Calculated properties

r2SCAN+D3(BJ) predicts that Cd3HgS2SeTe (space group Amm2, #38) (remark: doubtful: it includes the strain energy of another functional's geometry) has a Cd4S2SeTe–Hg4S2SeTe mixing energy (Amm2 endmembers as reference) of 10.85 meV/atom.